| Crystal | Method | Minimum distance across the interface d_min [angstrom] | Interfacial dipole shift [eV] |
|---|---|---|---|
| Fm-3m ThN (111) on F-43m GaN (110) | r2SCAN+rVV10 | 2.31 | -0.778 |
| I4/mmm TiAl3 (001) on F-43m ZnTe (100) | r2SCAN+rVV10 | 2.66 | -1.43 |
| Fm-3m Ag (111) on Pm-3m TlCl (110) | r2SCAN+rVV10 | 2.70 | 0.485 |
| P4/nmm HfSiS (001) on Pnma GeSe (001) | r2SCAN+rVV10 | 2.81 | 0.530 |
| P-6m2 WC (10-11) on Pnma SrTa2O6 (100) | r2SCAN+rVV10 | 1.99 | 0.976 |
| I4/mcm Mo5Si3 (101) on Cm ScAl3N4 (010) [wurtzite (11-20)] | r2SCAN+rVV10 | 1.77 | 1.38 |
| P21/m ZrTe3 (001) on F-43m BAs (110) | r2SCAN+rVV10 | 2.40 | -0.160 |
| Fm-3m Cu(111) on P-3m1 ZrS2(0001) | r2SCAN+rVV10 | 2.25 | -0.339 |
| I4/mmm In (110) on F-43m SiC (110) | r2SCAN+rVV10 | 2.27 | -0.972 |
| P63/mmc Ru(10-11) on P21/c ZrO2(110) | r2SCAN+rVV10 | 2.03 | 1.43 |
| C2/m TaSb2(001) on Fd-3m Gd2Sn2O7(110) | r2SCAN+rVV10 | 1.80 | -0.696 |
| Fm-3m Au(111) on P41212 MgAs4(101) | r2SCAN+rVV10 | 2.47 | 0.902 |